r²SCAN+rVV10 predicts that TiH2(101)/BaO(100) (remark: this method failed a lab check: work of separation) has a work of separation (WoS) of 0.92 J/m². r²SCAN+rVV10 predicts that P4/nmm Ta2Se(001) on P63/mmc CaIn2P2(0001) has a shortest interatomic distance across the interface of 2.99 angstrom and an interface dipole Δ of -0.59 eV. r²SCAN+rVV10 with HSE06 band edges gives monolayer PdS2 in contact with Nb(110) (remark: the sheet didn't stay whole; this method failed a lab check: a barrier's change between two contacts, against spectra) an n-type SBH of 1.381 eV and a p-type SBH of 0.856 eV. HSE06 + SOC gives the Cd0.25Mg0.75S0.0625Se0.9375/CdS0.9375Se0.0625 heterojunction, coherently strained to (001)-oriented InP a conduction band step from the first layer to the second layer of -0.808 eV, a valence band step from the second layer to the first layer of -0.037 eV, a calculated band gap Eg of the first layer of 2.877 eV and a calculated band gap Eg of the second layer of 2.033 eV. r²SCAN+rVV10 gives BaTe3(001)/CdSnP2(100) a work of separation (WoS) of 0.75 J/m², a shortest interatomic distance across the interface of 2.50 angstrom and an interface dipole Δ of 0.25 eV. r²SCAN with HSE06 band edges gives CuTe on AlGaAs2(110) (remark: this method failed its lab check) an n-type SBH of 1.14 eV and a p-type SBH of 0.60 eV. r²SCAN with HSE06 band edges gives PdSn3 on a GaN(0001) substrate (remark: this method failed its lab check) an n-type SBH of 0.95 eV and a p-type SBH of 2.21 eV. r²SCAN+rVV10 predicts that MnBi(10-10)/Sr3SiO(100) (remark: this method failed a lab check: work of separation) has a work of separation (WoS) of 0.86 J/m². r²SCAN predicts that HfSi2 on an AlGaSb2(110) substrate has an interfacial energy of 0.79 J/m². r²SCAN+rVV10 predicts that LaOF(001)/monolayer MoS2 (remark: an idealized interface; this method failed its lab check) has a relaxed-ion inverse interface capacitance of 4.1 m²/F and an additional equivalent oxide thickness (EOT) including ionic relaxation of 1.4 angstrom. r²SCAN gives Ti3W on a ZrO2 substrate (remark: a learned potential made the glass) a workfunction of the detached gate metal of 3.560 eV and an unrelaxed W_sep of 4.236 J/m². HSE06 + SOC predicts that the GaAs0.125Sb0.875/GaSb heterojunction, coherently strained to (001)-oriented InP0.75Sb0.25 has a conduction band step from the first layer to the second layer of 0.168 eV, a valence band step from the second layer to the first layer of -0.098 eV, a calculated band gap Eg of the first layer of 0.576 eV and a calculated band gap Eg of the second layer of 0.646 eV.